First-principles data

Zr3La on amorphous HfO2
functional: r²SCAN
remark: a learned potential made the glass
work function of the parted electrode: 2.794 eV
unrelaxed work of separation: 3.034 J/m²

interface between crystalline Ru$_3$Pd and a-ZrO$_2$, interfacial oxygen 4.5 nm⁻²
functional: r²SCAN
remark: a learned potential made the glass
work function of the parted electrode: 5.884 eV
unrelaxed work of separation: 1.937 J/m²

interface between Ag$_3$Hf and a-Al$_2$O$_3$
functional: r²SCAN
remark: a learned potential made the glass
work function of the parted electrode: 3.913 eV
unrelaxed work of separation: 1.077 J/m²

interface between crystalline HfNbN$_2$ and a-HfO$_2$, interfacial oxygen 7 nm⁻²
functional: r²SCAN
remark: a learned potential made the glass
work function of the parted electrode: 5.686 eV